Calculated properties

With r²SCAN, we obtain for Ta₃Li₄Na₅S₁₂ (space group Pmn2₁) a largest piezoelectric shear coefficient of 88.9 pC/N and a largest coupling of a shear thickness vibration of 35.6 %.
With r²SCAN, we obtain for K₃VO₈ (space group I4̄2m) a largest piezoelectric shear coefficient of 30.1 pC/N.